Simulation summary

DFT (r2SCAN) gives ordered In0.5Ga0.5Sb0.75As0.25 (P4mm, #99) (remark: doubtful: the cell and its end members may not have kept one structure) a mixing energy relative to InGaSb2 and InGaAs2 in the P4/nmm structure of 22.32 meV atom⁻¹.
DFT (LDA) predicts that InGaSbAs (P4/nmm) (remark: doubtful: it includes the strain energy of another functional's geometry) has a mixing energy relative to InGaSb2 and InGaAs2 in the P4/nmm structure of 0.203 meV atom⁻¹.
r2SCAN+SOC predicts that In2Ga2SbAs3 (P4mm) (remark: doubtful: the cell and its end members may not have kept one structure) has a mixing energy relative to InGaSb2 and InGaAs2 in the P4/nmm structure of 3.974 meV atom⁻¹.